## amorphous InGaZnO4 of low density (4.75 g/cm³), Ga atom (neighbours O at 1.85, 1.85, 1.87 and 1.88 Å; nearest metal In at 3.06 Å; 3.54 Å from the defect) at an O vacancy holding one H (charge 0; as H on metal; the missing O was bonded to 2 In and 1 Ga; nearest metals Ga at 1.7 Å, In at 2.7 Å, Zn at 3.3 Å, Ga at 3.3 Å and In at 3.4 Å)
LAK on r2SCAN geometries results
remark: a learned potential made the glass
s-like net spin within the atom's PAW radius: 0.004 electrons
p-orbital spin population in the atom's PAW sphere: 0.000 electrons
local d spin magnetization in the PAW sphere: 0.002 electrons